Formula & System & Theory & Remark & EA [eV] \\
\hline
InGaSe$_2$ & two-dimensional (2D) nanosheet & WC & doubtful & 4.34 \\